Q: What does rev-vdW-DF2 give for atomic C adsorbed on Ir(211) precovered with 5.5 O per nm² (1.09 nm² cell)?
A: The smallest bond length between C of the adsorbate and Ir of the surface is 1.97 Å.